First-principles data

amorphous InGaZnO4 (cooled at 270 K/ps), Zn atom (with a share of the trapped electrons; neighbours O at 2.02, 2.05 and 2.08 Å; nearest metal Ga at 2.53 Å; 1.82 Å from the defect) at an O vacancy (charge 0; the missing O was bonded to 1 In, 1 Ga and 2 Zn; nearest metals Ga at 1.5 Å, Zn at 1.8 Å, In at 2.3 Å, Zn at 2.6 Å and Ga at 3.4 Å) / DFT (r2SCAN) (remark: a learned potential made the glass; the structure isn't a minimum in HSE06; includes a lasting rearrangement of the glass) / increase in s-electron count within the atomic sphere relative to the same atom without the defect 0.06